ordered Rb2Se0.75S0.25 (Pm-3m) was studied in PBE, where its polycrystalline transverse sound velocity equals 1.502 km/s and its θD^el equals 142.0 K.